First-principles data

compound, functional, carbon-hydrogen distance in the activated complex (bond being broken) [Å], TS imaginary mode frequency with a frozen slab (absolute value) [cm^-1], "q_ads(TS), net Bader charge [e]", ZPE difference between transition state and initial state [eV]
CH3C(C)C(CH2)CH3* dissociation to CH3C(C)C(CH)CH3* + H* at the (0001) surface of ruthenium, rev-vdW-DF2, 1.49, 789, -0.77, -0.12